First-principles data

HSE06 predicts that AlPd5Sc2 [Pbam, orthorhombic] has a density of states within about 0.4 eV of the Fermi level of 0.420 states/eV per atom. PBEsol predicts that a neutral vacancy on the Ag sublattice (12-fold site) in Ag16Ca6N [Im-3m, cubic] (46-atom cell) has a density of states within about 0.4 eV of the Fermi level of 0.374 states/eV per atom. revTPSS gives NiIrGe2Si2 [R-3m, rhombohedral] a density of states within about 0.4 eV of the Fermi level of 0.314 states/eV per atom. vdW-DF2 predicts that In2Zn3Ba2 [C2/m, monoclinic] has a density of states within about 0.4 eV of the Fermi level of 0.730 states/eV per atom. LDA gives Na substituting for Si in Co2AlSi2 [P-3m1] (25% Na) a density of states within about 0.4 eV of the Fermi level of 0.647 states/eV per atom. PBEsol gives Cd substituting for Mg in Ba2Mg3Zn [R-3m] (1 in 12) a density of states within about 0.4 eV of the Fermi level of 0.900 states/eV per atom. r2SCAN predicts that a neutral Sc vacancy (11-fold site) in Sc4RhNi2 [R-3m] (28-atom cell) has a density of states within about 0.4 eV of the Fermi level of 0.619 states/eV per atom. r2SCAN+D3(BJ)-ATM predicts that LaCu2Zn10 [P-1] has a density of states within about 0.4 eV of the Fermi level of 0.317 states/eV per atom. BLYP predicts that D019 Co3Mo has a density of states within about 0.4 eV of the Fermi level of 1.007 states/eV per atom, a spin polarisation near the Fermi level of -0.81 % and a largest spin moment on one atom of 0.201 μB. TM predicts that Cu2CoAl2 [Fmmm, orthorhombic] has a density of states within about 0.4 eV of the Fermi level of 0.304 states/eV per atom, a spin polarisation near the Fermi level of 19.96 % and a largest spin moment on one atom of 0.638 μB. LDA predicts that a neutral vacancy on the Mg sublattice (site 2 of 2) in YMg2Si2 [P4/mmm, tetragonal] (30-atom cell) has a density of states within about 0.4 eV of the Fermi level of 0.332 states/eV per atom. PBEsol predicts that a Tl dopant on an In site in InLa3O [R-3m, rhombohedral] (1 in 7) has a density of states within about 0.4 eV of the Fermi level of 0.710 states/eV per atom. HSE06 gives Ag2PtSr5 [P-1, triclinic] a density of states within about 0.4 eV of the Fermi level of 0.502 states/eV per atom. HSE06 predicts that a neutral vacancy on the Co sublattice (next to 1 Pd and 6 Te) in NiPdCo2Te6 [R3, rhombohedral] (30-atom cell) has a density of states within about 0.4 eV of the Fermi level of 0.457 states/eV per atom. OFR2 gives MoTiSi4 [C2/m, monoclinic] a density of states within about 0.4 eV of the Fermi level of 0.459 states/eV per atom. OFR2 predicts that LaPdGa2Al4 [P4/mmm] has a density of states within about 0.4 eV of the Fermi level of 0.240 states/eV per atom. LDA predicts that a Si dopant on a C site in AlMn4C2As [P-6m2, hexagonal] (1 in 8) has a density of states within about 0.4 eV of the Fermi level of 0.596 states/eV per atom, a spin polarisation near the Fermi level of -14.63 %, a net spin moment of the cell of 25.18 μB and a largest spin moment on one atom of 2.198 μB. optB88-vdW predicts that Al3CuNi [P3m1, trigonal] has a density of states within about 0.4 eV of the Fermi level of 0.204 states/eV per atom. rVV10 predicts that Hf3TiSSe7 [P3m1] (remark: doubtful: the average over energy may be far from the value at the Fermi level itself, and can even change the other way) has a density of states within about 0.4 eV of the Fermi level of 0.199 states/eV per atom. r2SCAN gives a neutral vacancy on the Ti sublattice in NbTi4N4 [I4/m, tetragonal] (36-atom cell) a density of states within about 0.4 eV of the Fermi level of 0.434 states/eV per atom. PBEsol gives GaAg2S3 [Cc, monoclinic] a density of states within about 0.4 eV of the Fermi level of 0.490 states/eV per atom, a shear modulus (Hill average) of 14.61 GPa, a Young's modulus (Hill average) of 41.02 GPa, a Poisson's ratio (Hill average) of 0.404, a longitudinal speed of sound in a polycrystal of 4.277 km/s and a transverse speed of sound in a polycrystal of 1.715 km/s. HSE06 predicts that L12 Ni3Ge [Pm-3m, cubic] has a density of states within about 0.4 eV of the Fermi level of 0.440 states/eV per atom. r2SCAN gives WTaSi4 [C2/m, monoclinic] a density of states within about 0.4 eV of the Fermi level of 0.232 states/eV per atom. PBEsol predicts that NbZr2HfN4 [P4/mmm, tetragonal] has a density of states within about 0.4 eV of the Fermi level of 0.328 states/eV per atom.